First-principles data

- Zr6SeS3 [Amm2]: LDA (remark: doubtful: it includes the strain energy of another functional's geometry) formation energy per atom -1.36 eV per atom
- GeSi11C2 [R3m]: SevenNet-0 (machine-learned potential) shear modulus (VRH average) 36.77 GPa, VRH-averaged elastic modulus E 95.90 GPa, C11 113.2 GPa, C12 46.10 GPa, C13 66.13 GPa, C33 181.2 GPa
- Sr4BiAs [Cmcm]: PBEsol average volume per atom 34.8 Å³ per atom
- GeSi4C5 [I-4]: LDA (remark: doubtful: it includes the strain energy of another functional's geometry) formation energy per atom -0.13 eV per atom
- ZnHg3S3Te [Pmn21]: r²SCAN (remark: doubtful: the gap is so narrow that the bands may be inverted) conduction-band effective mass 0.04 m_e
- LaAuGa6 [P4/mmm], at 10 GPa: r²SCAN D(E) averaged from about 0.2 eV below to about 0.2 eV above E_F 0.235 states/eV per atom
- Hg3SSe2 [Cmc2_1]: PBEsol bulk elastic modulus 54 GPa
- Fe2Co3Ge [P-3m1], -2% strain applied along the [0001] axis: PBEsol+SOC D(E) averaged from about 0.2 eV below to about 0.2 eV above E_F 0.875 states/eV per atom, maximum local spin moment 2.782 μB, largest magnitude of the atomic orbital moment μ_L 0.064 μB